CaHgH3F (space group Amm2, #38) by r2SCAN (remark: doubtful: it includes the strain energy of another functional's geometry) => E_form -0.7 eV atom⁻¹
Cd3SeTe2 (space group Imm2, #44) by PBE (remark: doubtful: it includes the strain energy of another functional's geometry) => E_form -0.6 eV atom⁻¹
Zr2Ag (space group I4/mmm) by PBEsol => E_form -0.1 eV atom⁻¹
ZrHfSe4 (space group P4/mmm, #123) by PET-OMat-S (machine-learned potential) => E_form -1.0 eV atom⁻¹
TiPdNi2Si4 (space group Pm) by PBE (remark: doubtful: it includes the strain energy of another functional's geometry) => E_form -0.4 eV atom⁻¹
RuNiSi4 (space group P4/mmm, #123) by PET-OMat-S (machine-learned potential) => E_form -0.4 eV atom⁻¹
Sc2AlBiO6 (space group R3, #146) by PBE => E_form -2.7 eV atom⁻¹
Fe2CoNi (space group P4/mmm, #123) by LDA => E_form 0.1 eV atom⁻¹
GaAlNP (space group P3m1, #156) by PBE => E_form -0.4 eV atom⁻¹
Co2PBi (space group P-6m2, #187) by PET-OMat-S (machine-learned potential) => E_form -0.1 eV atom⁻¹
SrLa2TiO6 (space group R32, #155) by PBEsol => E_form -3.0 eV atom⁻¹
Ge5C3 (space group P-43m, #215) by PET-OMat-S (machine-learned potential) => E_form 0.6 eV atom⁻¹
GaAlP2 (space group P3m1), P3m1 order with 12% unlike pairs by PET-OMat-S (machine-learned potential) => E_form -0.5 eV atom⁻¹
Ca2AlTaO6 (space group P4/mmm, #123) by PBE (remark: doubtful: it includes the strain energy of another functional's geometry) => E_form -3.0 eV atom⁻¹
MgSc2HfO6 (space group Imm2) by LAK (remark: doubtful: it includes the strain energy of another functional's geometry) => E_form -3.6 eV atom⁻¹
KLaRu2O6 (space group I-42m, #121) by MACE-MPA-0 (machine-learned potential) => E_form -1.8 eV atom⁻¹